Calculated properties

Calculations on Ga2Mg6N [Fm-3m] with HSE06 yield a calculated band gap Eg of 0.00 eV.